Simulation summary

Crystal, Symmetry, Functional, Formation energy [eV per atom]
Zr₃Ni₂PtAl₃, P-62m, r2SCAN, -0.81
Ca₂AlTaO₆, I4/m, r2SCAN, -3.35
Rb₃SrCe₂O₆, C2/m, r2SCAN+U, -2.82
SrBi₂SnO₆, R3, r2SCAN, -1.80
Cs₂TlTiCl₆, P-1, r2SCAN+U+rVV10, -1.96
Li₆LaPd₂, P4/mmm, r2SCAN, -0.31
CsCrP2OS6, C2, r2SCAN+rVV10, -0.82
Tl2AlPu3O12, C2/m, r2SCAN, -2.32
BiHgOS, C2, r2SCAN, -0.71
Sc₃Pd₁₂Al, P4/mmm, r2SCAN, -0.80
Ba₂CaAg₂, P4/mbm, r2SCAN, -0.22
LaY₂Ag, P4/mmm, r2SCAN, -0.13